Calculated properties

Formula, Symmetry, Method, Remark, Result
monoclinic MoO2Br2 (molybdenum dioxydibromide), "Cc, monoclinic", r2SCAN and r2SCAN+rVV10, signs depend on the cell's orientation, 33 component of the linear electro-optic tensor r -13.9 pm/V; 31 component of the linear electro-optic tensor r 4.11 pm/V; 53 component of the linear electro-optic tensor r 3.42 pm/V; 13 component of the linear electro-optic tensor r -2.65 pm/V; 42 component of the linear electro-optic tensor r -0.44 pm/V; 23 component of the linear electro-optic tensor r 0.43 pm/V
monoclinic Cu2ZnSiTe3S, "Cm, monoclinic", r²SCAN, signs depend on the cell's orientation, 42 component of the linear electro-optic tensor r -5.77 pm/V; 23 component of the linear electro-optic tensor r -5.29 pm/V; 13 component of the linear electro-optic tensor r 2.86 pm/V; 51 component of the linear electro-optic tensor r 1.95 pm/V; 33 component of the linear electro-optic tensor r -1.86 pm/V; 53 component of the linear electro-optic tensor r 1.60 pm/V
monoclinic Ag2HgSiSe2S2, "C2, monoclinic", r²SCAN, signs depend on the cell's orientation, 12 component of the linear electro-optic tensor r 0.44 pm/V; 61 component of the linear electro-optic tensor r 0.33 pm/V
Bi2CrO6, Aea2, r²SCAN, signs depend on the cell's orientation, 33 component of the linear electro-optic tensor r -17.6 pm/V; 51 component of the linear electro-optic tensor r -13.3 pm/V; 13 component of the linear electro-optic tensor r -8.26 pm/V; 23 component of the linear electro-optic tensor r -3.76 pm/V; 42 component of the linear electro-optic tensor r -0.74 pm/V